First-principles data

| Formula | Space group | System | Functional | Result |
|---|---|---|---|---|
| InGaAs2 | Pmmn, No. 59 | - | DFT-PBEsol | volume 24.5 Å³/atom |
| B1 LaN | - | shear strain of +3% between the [110] and [001] directions | LAK | calculated band gap 0.52 eV |